Calculated properties

Formula & Case & Theory & Remark & Apparent activation energy relative to the separated neutral site and gas-phase H$_2$ [eV] \\
\hline
regular Si-O bond near the interface of SiO$_2$-covered polar Al$_{0.25}$Ga$_{0.75}$N faces & 1.4 Å into the amorphous SiO2 from interface 2, the N face, (000-1), of Al0.25Ga0.75N against SiO2, total charge 0, reaction: Si-O + H2 → Si-H + H-O & HISS & one path at one site in one model; the bonds that change differ from those named; not checked against measurements & 3.00 \\
near-interfacial oxygen vacancy in the HfO$_2$/Si(001) system & 1.1 Å into the amorphous HfO2 from interface 1, the upper (001) face of Si against HfO2, total charge 0, reaction: the O vacancy + H2 → 2 H on its cations & RPBE & one path at one site in one model; the bonds that change differ from those named; more than one step, with one saddle converged; not checked against measurements & 1.33 \\